- R-3m Ti5Al2C3(0001) on P63/mmc MoS2(0001): r2SCAN+rVV10 (remark: this method failed a lab check: work of separation) work per unit area to separate the interface into two free surfaces 2.99 J m-2